Computed values

transition-state theory on r²SCAN+rVV10 gives the etch step (*Ge)2(*SiH)Ge• + CF4(g) → (*Ge)2(*SiH)GeF + CF3(g) (the dangling bond taking F from CF4) on H/Si$_{0.5}$Ge$_{0.5}$(100)-(2×1) at a coverage of one H on each dimer atom (simulation cell of 1.22 nm²) (remark: this method missed its lab check on barriers; one random arrangement of the alloy; semilocal DFT tends to lower or remove radicals' barriers) a log10(r/s⁻¹) for barrier crossing per vacant site from the gas at 1 Torr and 25 °C of -19.3, a log10(r/s⁻¹) for barrier crossing per vacant site from the gas at 1 Torr and 250 °C of -9.4, a log10(r/s⁻¹) for barrier crossing per vacant site from the gas at 1 Torr and 600 °C of -4.0, a log10 of the forward rate constant (s⁻¹) at 25 °C, starting from the adsorbed reactant of -12.0 and a log10 of the forward rate constant (s⁻¹) at 250 °C, starting from the adsorbed reactant of -1.2.
transition-state theory on r²SCAN+rVV10 gives the reaction O-H* + AlMe3 → O-AlMe2* + CH4 (first ligand exchange) on Si(111), with one OH on each top Si atom (1.15 nm² cell) (remark: this method missed its lab check on barriers) a log10(r/s⁻¹) per free site from the gas at 1 Torr and 400 °C of 4.5, a log_10 k(100 °C) for barrier crossing by the adsorbed reactant (k in s⁻¹) of 7.6, a log_10 k(200 °C) for barrier crossing by the adsorbed reactant (k in s⁻¹) of 8.7, a log_10 k(300 °C) for barrier crossing by the adsorbed reactant (k in s⁻¹) of 9.4 and a log_10 k(400 °C) for barrier crossing by the adsorbed reactant (k in s⁻¹) of 9.9.
transition-state theory on r²SCAN+rVV10 gives the ligand transfer F* + SOCl2 → Cl* + SOFCl, which hands Cl to a top Al atom (originally bonded to 5 F) on α-AlF$_{3}$(01$\bar{1}$2) (CN = 5 site) (surface area of 1.92 nm² per cell) (remark: this method missed its lab check on barriers; a higher saddle may lie on the way; a lower path may exist; the barrier may be largely the molecule's release from another site; the products lie above the transition state) a log10(rate/s⁻¹) per free site, from the gas at 1 Torr and 350 °C of -0.4, a base-10 logarithm of the forward rate constant in s⁻¹ at 150 °C, with the adsorbed state as the initial state of -5.6, a base-10 logarithm of the forward rate constant in s⁻¹ at 250 °C, with the adsorbed state as the initial state of -2.0 and a base-10 logarithm of the forward rate constant in s⁻¹ at 350 °C, with the adsorbed state as the initial state of 0.5.
transition-state theory on HSE06-D3(BJ)//r²SCAN+rVV10 with a ωB97M-V cluster correction predicts that the reaction Ge-O-H* + TiCl4 → Ge-O-TiCl3* + HCl (next cycle's ligand exchange; following O-H* + GeCl4 → O-GeCl3* + HCl and then O-GeCl3* + H2O → O-GeCl2(OH)* + HCl and then O-GeCl2(OH)* + H2O → O-GeCl(OH)2* + HCl and then O-GeCl(OH)2* + H2O → O-Ge(OH)3* + HCl; the grafted Ge is bonded to one O of the surface) on α-cristobalite SiO$_{2}$(101) slab with 4.9 single Si–OH groups per square nanometer of surface (in-plane supercell area of 1.63 nm²) (remark: r2SCAN+rVV10 missed its lab check on barriers) has a log10(r/s⁻¹) per free site from the gas at 1 Torr and 100 °C of 2.5, a log10(r/s⁻¹) per free site from the gas at 1 Torr and 200 °C of 2.3, a log10(r/s⁻¹) per free site from the gas at 1 Torr and 300 °C of 2.2, a log10(r/s⁻¹) per free site from the gas at 1 Torr and 400 °C of 2.2, a log_10 k(100 °C) for barrier crossing by the adsorbed reactant (k in s⁻¹) of 3.1 and a log_10 k(200 °C) for barrier crossing by the adsorbed reactant (k in s⁻¹) of 5.2.